First-principles data

Calculations on Ga2GeSiO7 [Cm, No. 8] with LDA yield an E_form of -2.3 eV per atom. With r2SCAN, we obtain for LaTiNO2 [Pmma, No. 51] (cell parameters taken from LaZrNO2) an average electron effective mass of 0.51 m_0.